DFT results

At the HSE06 hybrid DFT level, a single O vacancy in the near-interface region of an amorphous SiO2/(-201)-oriented β-Ga2O3 structure (1.3 Å deep in the a-SiO2 layer measured from interface 2, bonded to 2 Si) (remark: one site in one model; a metastable level; this method missed its lab check) shows a (+2/+1) charge transition level above the VBM of β-Ga2O3 of 3.77 eV, a transition level below conduction band of β-Ga2O3 (+2/+1) of 0.42 eV, a +2/+1 trap level above the valence band edge of amorphous SiO2 of 4.17 eV, an E_C − E_t (+2/+1, a-SiO2) of 3.31 eV, a (+1/0) charge transition level above the VBM of β-Ga2O3 of 2.84 eV and a transition level below conduction band of β-Ga2O3 (+1/0) of 1.35 eV.